First-principles data

Calculations on MgZn2SSe2 (P3m1) (on the lattice of MgCd2SSe2) with DFT (r2SCAN) yield a calculated smallest direct gap of 1.790 eV.
Calculations on CsK2InCl6 (R3, #146) with hybrid DFT (HSE06) yield a calculated smallest direct gap of 5.330 eV.